With r2SCAN, we obtain for RaBeSiO<sub>4</sub> (space group Cm) a V/N of 14.3 Å3/atom.
With r2SCAN, we obtain for Li<sub>2</sub>Ba<sub>2</sub>NpS<sub>5</sub> (space group C2/m) an electron band mass of 9.10 m₀.